Computed values

[PBEsol] ordered Mg₀.₂₅Zn₀.₇₅Cl₂ in C2 (remark: doubtful): length of lattice vector a = 8.031 angstrom, cell parameter along the b axis = 9.981 angstrom, lattice parameter c = 8.052 angstrom
[r2SCAN] TaIr2Cu in I4/mmm, +1.6% biaxial strain in the (001) plane: length of lattice vector a = 4.076 angstrom, lattice parameter c = 7.021 angstrom, ρ_calc = 17.91 g/cc, mean distance to the closest neighbouring atom = 2.690 angstrom, shortest Ir–X distance (X in the first shell) = 2.690 angstrom, maximum first-shell Ir–neighbour separation r_max = 2.882 angstrom
[r2SCAN] LaYRu₂Co₂B₄ in C222, under uniaxial strain of +1.5% in the [100] direction: length of lattice vector a = 5.411 angstrom, cell parameter along the b axis = 9.746 angstrom, lattice parameter c = 5.322 angstrom, ρ_calc = 6.994 g/cc, mean distance to the closest neighbouring atom = 2.260 angstrom, shortest Co–X distance (X in the first shell) = 2.054 angstrom
[r2SCAN] Mg2LaPd2 in Fmmm: length of lattice vector a = 5.876 angstrom, cell parameter along the b axis = 5.899 angstrom, lattice parameter c = 12.41 angstrom, ρ_calc = 6.184 g/cc, mean distance to the closest neighbouring atom = 2.817 angstrom, Mg–neighbour distance averaged over the 8 closest atoms = 2.828 angstrom
[r2SCAN+D3(BJ)] Hf2TiSe3S3 in P1, at 1.5 GPa: length of lattice vector a = 6.223 angstrom, cell parameter along the b axis = 6.231 angstrom, lattice parameter c = 6.848 angstrom, ρ_calc = 6.224 g/cc, mean distance to the closest neighbouring atom = 2.499 angstrom, shortest Se–X distance (X in the first shell) = 2.562 angstrom
[r2SCAN] ZrAuCu₄ in F4̄3m: length of lattice vector a = 6.920 angstrom, ρ_calc = 10.87 g/cc, mean distance to the closest neighbouring atom = 2.582 angstrom
[r2SCAN] SrMgPtGe₂ in I4̄m2, ε_biax = +2.25% in the (001) plane: length of lattice vector a = 4.387 angstrom, lattice parameter c = 10.94 angstrom, ρ_calc = 7.133 g/cc, mean distance to the closest neighbouring atom = 2.744 angstrom, shortest Pt–X distance (X in the first shell) = 2.636 angstrom, maximum first-shell Pt–neighbour separation r_max = 2.636 angstrom
[r2SCAN+D3(BJ)] skippenite (Bi₂Se₂Te) in R3̄m, ε_biax = -1.5% in the (0001) plane: length of lattice vector a = 4.169 angstrom, lattice parameter c = 30.31 angstrom, ρ_calc = 7.680 g/cc, mean distance to the closest neighbouring atom = 2.928 angstrom, shortest Bi–X distance (X in the first shell) = 2.855 angstrom, maximum first-shell Bi–neighbour separation r_max = 3.221 angstrom; vs lab value: unstrained Bi2Se2Te (tetradymite structure, R-3m): density = 7.94 g/cm³ (from X-ray cell); unstrained Bi2Se2Te (tetradymite-type, R-3m): a = 4.183, c = 29.137 Å
[r2SCAN] Li₂PbSnS₂Se₂ in C2: length of lattice vector a = 10.65 angstrom, cell parameter along the b axis = 6.857 angstrom, lattice parameter c = 6.801 angstrom, ρ_calc = 4.803 g/cc, mean distance to the closest neighbouring atom = 2.510 angstrom, β angle of the conventional unit cell = 128.5 degrees
[r2SCAN] BaCaZnBi₂ in Cmc2₁: length of lattice vector a = 4.770 angstrom, cell parameter along the b axis = 18.61 angstrom, lattice parameter c = 7.521 angstrom, ρ_calc = 6.575 g/cc, mean distance to the closest neighbouring atom = 3.063 angstrom, shortest Ca–X distance (X in the first shell) = 3.223 angstrom
[r2SCAN] Rb₂NaP in P6₃/mmc: length of lattice vector a = 5.301 angstrom, lattice parameter c = 11.14 angstrom, ρ_calc = 2.756 g/cc, mean distance to the closest neighbouring atom = 3.306 angstrom, Rb–neighbour distance averaged over the 11 closest atoms = 3.599 angstrom
[r2SCAN] BN in F-43m, +1% biaxial strain in the (111) plane: length of lattice vector a = 3.635 angstrom, ρ_calc = 3.431 g/cc, mean distance to the closest neighbouring atom = 1.562 angstrom, shortest N–X distance (X in the first shell) = 1.562 angstrom, maximum first-shell N–neighbour separation r_max = 1.578 angstrom, (111) out-of-plane strain = -0.159 %; vs lab value: unstrained BN (cubic (fcc), F-43m): a = 3.615 Å; unstrained BN (cubic, F-43m): density = 3.48 g/cm³ (theoretical full density)